First-principles data

compound & system & theory & remark & C_Q(¹⁷O) [MHz] & quadrupolar asymmetry \\
\hline
amorphous InGaZnO$_4$ & O atom (neighbours Ga at 1.90 Å (which has 3 O), In at 2.12 Å (5 O), In at 2.12 Å (5 O); 3.16 Å from the defect) at an O vacancy holding one H (charge -1; as H on metal; the missing O was bonded to 2 In and 1 Ga; nearest metals In at 1.9 Å, In at 2.5 Å, Ga at 3.1 Å, Ga at 3.7 Å and Ga at 3.8 Å) & r2SCAN & such values missed their lab check; a learned potential made the glass; it may ionize in a larger cell; metals trap two of the electrons, and in HSE06 such forms are almost never as stable as charge +1 & 4.60 & 0.65 \\